First-principles data

Formula	Symmetry	Case	Method	Remark	Result	experimental value
GaI₂	C2	-	DD-RSH-CAM	-	calculated largest energy gap near the Fermi level 4.380 eV; calculated highest occupied to lowest unoccupied eigenvalue gap 4.380 eV	-
Ag₅BiTe₆	C2/m	-	DFT-r2SCAN	-	lattice parameter a 7.310 angstrom; cell length b 12.59 angstrom; lattice parameter c 7.328 angstrom	-
ScTlGeBr₆	P312	-	r2SCAN+D3(BJ)-ATM+SOC	doubtful	conduction-band effective mass 3.06 m0	-
La₈Bi₂SbAs₃Te₂	P1̄	-	PET-OMat-S (machine-learned potential)	-	formation energy per atom -1.40 eV per atom	-
Ni4GeSi	P4mm	neutral Ni vacancy (5-fold site), 24-atom cell, from the pure elements	SevenNet-l3i5 (machine-learned potential)	-	E_form 0.73 eV	-
ZnCdV2O7	C2	-	DFT-PBEsol	-	volume per atom 12.9 A^3/atom	-
Tl₄PbTe₃	I4/mcm	Br_{Te} (8-fold site), 1 in every 12 substituted	WC	doubtful	ΔE_sub -0.87 eV	-
Sr3AuIn3Ge2	P-62m	(10-10) surface, 19.6 Å film	vdW-DF3-opt2	-	workfunction 3.04 eV	-
Cr₂C	Fddd	-	DFT-r2SCAN	-	crystal density 7.298 g/cc; mean nearest-neighbor separation 2.115 angstrom; lattice parameter a 4.093 angstrom; cell length b 7.360 angstrom; lattice parameter c 14.02 angstrom; mean C–neighbor distance (10 nearest neighbors) 2.134 angstrom	-
Cs₂AuSb	Cmcm	neutral Sb_{Au}, 32-atom cell, μ_i = μ_i(pure element)	MS-PBEl	doubtful: it includes the strain energy of another functional's geometry	E_form 0.90 eV	-
3R-InSe	-	atomically thin sheet, 2 ML	r2SCAN+D3(BJ)	-	cleavage energy 0.26 J m⁻²	-
TiSnPtS₄Se₂	Cm	-	rev-vdW-DF2	-	direction-averaged hole mass m_h (harmonic mean) 0.417 m0; E_mix (ref. Sn₂PtS₄Se₂ and Ti₂PtS₄Se₂, both Cm) 13.48 meV atom⁻¹	-
BaHfSn2O7	C2	-	DFT-r2SCAN	-	conduction-band effective mass 0.41 m0	-
Sc₃PdGe₃	C2/m	-	DFT-PBEsol	without LO-TO splitting	highest optical phonon frequency at Γ 280 cm⁻¹	-
Ti₈PbSi₃N₄	R3̄m	-	HISS	-	calculated bandgap energy 0.00 eV	-
CsRhSe₂	R3̄m	-	DFT-r2SCAN	doubtful	direction-averaged hole mass m_h (harmonic mean) 0.958 m0	-
Ca₂NiSi₃	P6̄2m	-	DFT-r2SCAN	-	lattice parameter a 10.40 angstrom; lattice parameter c 3.760 angstrom; crystal density 3.152 g/cc; mean nearest-neighbor separation 2.587 angstrom; mean Ca–neighbor distance (9 nearest neighbors) 3.184 angstrom	-
Sr4MoO6	R-3c	K substituting for Sr (6-fold site), 1 in 16	DFT-PBEsol	-	density of electronic states g(E) within roughly 0.4 eV on either side of the Fermi level 0.329 states/eV per atom; DOS spin polarization near E_F 76.09 %; total magnetic moment per cell 7 Bohr magnetons; largest local spin magnetic moment μ_spin 1.043 Bohr magnetons	-
alpha-cristobalite SiO2	P41212	(001) surface, 7.0 Å film	r2SCAN-L	-	electron affinity 4.20 eV	SiO2 (phase not stated): electron affinity 0.9 eV
Cd5SeTe4	I-4m2	-	DFT-PBEsol	-	direction-averaged hole mass m_h (harmonic mean) 0.135 m0; Voigt–Reuss–Hill shear modulus 14.32 GPa; Young's modulus E in the Hill approximation 38.66 GPa; elastic tensor component C11 66.65 GPa; elastic tensor component C12 25.86 GPa	-
LaZnAl₂Si	I4mm	Hf_{La}, 1 in every 9 substituted	DFT-r2SCAN	-	density of electronic states g(E) within roughly 0.4 eV on either side of the Fermi level 0.442 states/eV per atom	-
InGaNAs	Cm	(010) surface, film thickness 5.5 Å	DFT-HSE06	-	electron affinity 4.09 eV	-
YLuCu₄O₈	I4̄	-	DFT-HSE06	-	magnetic moment 0.14 μB/atom	-
LaY5C3Se3	Cm	-	DFT-PBEsol	-	volume per atom 20.2 A^3/atom	-
NiAgCu4	P-3m1	(10-10) surface, 9.0 Å film	HISS	doubtful	workfunction 4.28 eV	-
Cu₂SiSe₃	Imm2	neutral Vac_{Se} (next to 3 Cu and 1 Si), 30-atom cell, μ_i = μ_i(pure element)	r2SCAN+SOC	doubtful: it includes the strain energy of another functional's geometry	E_form 2.17 eV	-
ordered NbSe₁.₇₅S₀.₂₅	P3m1	-	r2SCAN-L	doubtful: it includes the strain energy of another functional's geometry	formation energy per atom -0.94 eV per atom	-
Ba2HoNbO6	Fm-3m	(110) surface, 5.9 Å film	DFT-PBEsol	-	magnetic moment 0.40 μB/atom	-
RbAg₃S₂	C2/m	P_{S} (site 2 of 2), 1 in every 12 substituted	DFT-PBEsol	-	lattice parameter a 15.85 angstrom; cell length b 4.197 angstrom; lattice parameter c 8.758 angstrom; average distance from the impurity site to the 4 nearest atoms 2.446 angstrom; ΔV/V (per-atom volumes) 0.350 %	-
Y6SbTe3S2	C2/m	neutral Y vacancy (site 1 of 2), 36-atom cell	r2SCAN+SOC	-	density of electronic states g(E) within roughly 0.4 eV on either side of the Fermi level 0.381 states/eV per atom	-
ordered ScPt₅Si₀.₅Ge₀.₅	I4/mmm	-	PET-OMat-S (machine-learned potential)	-	Voigt–Reuss–Hill shear modulus 76.53 GPa; Young's modulus E in the Hill approximation 202.9 GPa; maximum phonon frequency at Γ (simulation cell) 341.7 cm⁻¹; E_mix (ref. ScPt₅Si and ScPt₅Ge, both P4/mmm) 4.122 meV atom⁻¹; Poisson's ratio (Voigt–Reuss–Hill average) 0.326; aggregate compressional wave velocity V_P 4.349 km s⁻¹	-
Ti₃MoIr₂	Cmmm	-	N12	doubtful: it includes the strain energy of another functional's geometry	formation energy per atom -0.71 eV per atom	-